DFT results

With PBEsol, we obtain for W incorporated on the Nb sublattice (W_Nb) (site 2 of 2) in Nb3Ti5CN7 (Cm) (1 in 6) a density of states within about 0.4 eV of the Fermi energy of 0.404 states/eV per atom. Calculations on Ru2W (I4_1/amd) with r²SCAN yield a density of states within about 0.4 eV of the Fermi energy of 0.753 states/eV per atom.